First-principles data

Nb₂W₂STe₇ (P3m1) was studied in OFR2, where its density of states within about 0.4 eV of the Fermi energy equals 0.493 states/eV per atom.